A neutral S monovacancy (VS) (site 2 of 8) in Hg3Zn5S8 in Pm (supercell size: 32 atoms, reference: pure elements) was studied in r²SCAN, where its ΔEf equals 1.2 eV.

Within r2SCAN+rVV10, a neutral C monovacancy (VC) (site 4 of 5) in MgC5P2H16O9Cl2 in P-1 (supercell size: 70 atoms, reference: pure elements) is found to have a ΔEf of -0.4 eV.

Within r2SCAN+SOC, a neutral Ir vacancy (site 2 of 3) in Ir5In3 in Cmmm (32-atom cell, In-rich) (remark: doubtful: it includes the strain energy of another functional's geometry) is found to have a ΔEf of 0.4 eV.

Within r²SCAN, a neutral S monovacancy (VS) (site 6 of 10) in Ta3NbMoS10 in R3m (supercell size: 45 atoms, reference: pure elements) (remark: doubtful: it includes the strain energy of another functional's geometry) is found to have a ΔEf of 2.7 eV.

Neutral antisite Te on the Ti sublattice (TeTi) in a sheet of TiGeTe4 (supercell size: 36 atoms, reference: pure elements) was studied in HSE (remark: doubtful: it includes the strain energy of another functional's geometry), where its ΔEf equals 3.8 eV.

Within GGA-PBEsol, a neutral native Se interstitial (Se_{i}) in Ti4C2AsSe in P-6m2 (supercell size: 32 atoms, reference: pure elements) is found to have a ΔEf of 4.7 eV.

A neutral N vacancy (site 3 of 3) in Mg2MnGaN4 in Pmn21 (32-atom cell, from the pure elements) was studied in SevenNet-0 (machine-learned potential), where its ΔEf equals 1.3 eV.

Within DFT-LDA, a neutral native Se interstitial (Se_{i}) in Ca2Al2Se5 in P-3m1 (supercell size: 36 atoms, reference: pure elements) (remark: doubtful: it includes the strain energy of another functional's geometry) is found to have a ΔEf of 1.0 eV.

A neutral Pd monovacancy (VPd) (site 3 of 5) in NbPd14Zn in P4/mmm (supercell size: 32 atoms, reference: pure elements) was studied in r²SCAN, where its ΔEf equals 1.6 eV.

A neutral Cs monovacancy (VCs) in double perovskite Cs2NaLaCl6 (supercell size: 30 atoms, reference: pure elements) was studied in GGA-PBEsol (remark: doubtful: the cell's symmetry or starting geometry may have kept it from a lower structure), where its ΔEf equals 5.5 eV.

Within MACE-MPA-0 (machine-learned potential), neutral antisite Bi on the P sublattice (BiP) in Ba4PBiO in I4mm (supercell size: 35 atoms, reference: pure elements) is found to have a ΔEf of 0.0 eV.

Within r2SCAN+D3(BJ), a neutral native Te interstitial (Te_{i}) in TeBr4 in P-1 (Br-rich case, periodic cell with 30 atoms) (remark: doubtful: it includes the strain energy of another functional's geometry) is found to have a ΔEf of 4.1 eV.

Within r2SCAN+SOC, a neutral Pt vacancy (site 2 of 3) in Pt5Sn in Cmmm (36-atom cell, Sn-rich) (remark: doubtful: it includes the strain energy of another functional's geometry) is found to have a ΔEf of 0.6 eV.

Within HSE, a neutral Au-on-Te antisite (next to 1 Au) in BaLaAuTe3 in P21/m (24-atom cell, from the pure elements) (remark: doubtful: it includes the strain energy of another functional's geometry) is found to have a ΔEf of 2.7 eV.

A neutral Zr monovacancy (VZr) in ZrTa3Al2C2 in P3m1 (supercell size: 32 atoms, reference: pure elements) was studied in r²SCAN, where its ΔEf equals 4.3 eV.

Neutral H at an interstitial site (H_{i}) in LaIr4B4 in P42/n (supercell size: 36 atoms, reference: pure elements) was studied in r²SCAN, where its ΔEf equals 0.8 eV.